First-principles data

We ran DFT-PBEsol on Sc5HfLi4 (P4/mmm) and found that its cell volume per atom is 21 Å³ per atom.

When YTiBr6 (Fm-3m) is calculated with DFT-r2SCAN, the cell volume per atom is 38 Å³ per atom.